Calculated properties

formula & system & theory & remark & C_Q (e²qQ/h) of ¹⁷O [MHz] \\
\hline
a-InGaZnO4 (cooling rate 270 K/ps) & O atom (bonded to 1 In and 2 Ga; 1.66 Å from the defect) at interstitial H (charge +1; as a hydroxyl; nearest metals Zn at 2.3 Å, Zn at 2.4 Å, Ga at 2.5 Å, Ga at 2.8 Å and In at 3.2 Å) & LAK on r²SCAN geometries & such values missed their lab check; a learned potential made the glass & 4.86 \\